ZnO:V (P63mc, [V] = 1.2×10²¹ cm⁻³, 2.78% of Zn sites) (neutral dopants on a regular lattice, r2SCAN cell of the dopant-free crystal, SOC off) was studied in LAK on r²SCAN geometries (remark: not checked against measurements), where its majority-channel V d-level centroid in the conduction band, E − E$_{VBM}$ equals 3.79 eV, its majority-spin conduction-band V d level, bottom relative to E$_{VBM}$ equals 3.46 eV, its maximum energy of the majority-spin V d-like conduction-band resonance above E$_{VBM}$ equals 4.13 eV, its filling of the majority-spin V d level in the conduction band equals 0.0 % and its share on V of the majority-spin V d level in the conduction band equals 64 %.